DFT results

Within r2SCAN+rVV10, a top Sn atom (originally bonded to 5 O) carrying 2 SCH3 (the surface has 2 H on its O atoms) on (110)-oriented rutile SnO₂ with a bare surface (lateral cell area of 1.29 nm²) (remark: a state may be metastable; sensitive to the slab's thickness) is found to have a QTAIM charge of the Sn atom of 2.22 e, a sum of the Bader charges of the ligands of -0.62 e, a Δz(Sn), outward positive of 0.86 Å, a shortest tin–surface bond length of 2.11 Å and a residual coordination number of the Sn atom to the surface of 4.